Simulation summary

[transition-state theory on HSE06-D3(BJ)//r2SCAN+rVV10] α-cristobalite SiO2(101) surface with 4.9 single silanol groups/nm², reaction O-WF5* + HCOOH → O-WF4(O2CH)* + HF (co-reactant's ligand exchange; following O-H* + WF6 → O-WF5* + HF; the grafted W is bonded to one O of the surface), cell area 1.63 nm² (remark: r2SCAN+rVV10 missed its lab check on barriers; a higher saddle may lie on the way; the products lie above the transition state): log10(kf/s⁻¹) at 300 °C starting from the adsorbed pre-reaction complex = 2.3, log10(kf/s⁻¹) at 400 °C starting from the adsorbed pre-reaction complex = 3.7